Simulation summary

According to r2SCAN with spin-orbit coupling, HgCdGeTe4 (I-4) has a r²SCAN valence-band split-off gap Δ_so of 0.770 eV, a r²SCAN spin-splitting energy ΔE at the VBM of 3 meV, a r2SCAN Rashba coefficient α_R at the valence band maximum of 0.33 eV Å, a conduction-band-edge spin splitting calculated with r²SCAN of 2 meV and a r²SCAN conduction-band-edge Rashba constant of 0.31 eV Å.